r2SCAN predicts that K2Ta4O11 in R-3c has a bulk modulus of 189 GPa.
r2SCAN gives SrCaCu10 in Pmmm a unscreened plasma energy of free electrons of 5.76 eV, a least unscreened plasma energy over polarisations of 4.71 eV, a lowest plasmon of 7.42 eV, a plasmonic quality −ε1/ε2 at 633 nm of 0.88, a sunlight absorbed by an opaque piece of 28 % and a daylight through a 10 nm film of 38 %.
r2SCAN+U predicts that Ba2Ni7F18 in P-1, #2 has an electrons per atom (filled shells, Ba 5p) of 6.0, a band centre from the valence band top (filled shells, Ba 5p) of -9.83 eV, an electrons per atom (filled shells, Ni 3d) of 8.1, a band centre from the valence band top (filled shells, Ni 3d) of -1.73 eV, an electrons per atom (filled shells, F 2p) of 5.8 and a band centre from the valence band top (filled shells, F 2p) of -3.11 eV.
r2SCAN shifted to the HSE06 gap predicts that Ac2MnPuS6 in R-3, #148 has a computed onset above band gap of 0.15 eV, an onset of direct absorption at 10 per μm of 1.67 eV, a direct absorption at 589 nm of 34 per μm and an efficiency of an ideal solar cell 0.5 μm thick by direct absorption of 28.2 %.
r2SCAN gives Sc8SbAs3Te4 in R-3m, #166 a plasma frequency of 3.14 eV, a rms Fermi velocity of 4.43 ×10⁵ m/s, a resistivity times mean free path of 23.2 ×10⁻¹⁶ Ω m², a lowest plasma frequency of 2.38 eV, a highest plasma frequency of 3.46 eV and a resistivity times mean free path along best axis of 19.2 ×10⁻¹⁶ Ω m².
r2SCAN predicts that β-dimagnesium diphosphate has a mean Bader basin volume (Mg) of 4.9 Å³, a mean Bader basin volume (P) of 2.6 Å³ and a mean Bader basin volume (O) of 14.6 Å³.
r2SCAN+rVV10 predicts that AuTeCl in P2_1/c, #14 has an energy above hull of 0.0 meV/atom, a cohesive energy of 2.94 eV/atom, a density of 7.42 g/cm³ and a formation energy with spin-orbit coupling of -0.391 eV/atom.
r2SCAN+rVV10 predicts that MnGa2Te3S in P1, #1 has a magnetic moment of 0.00 μB per atom.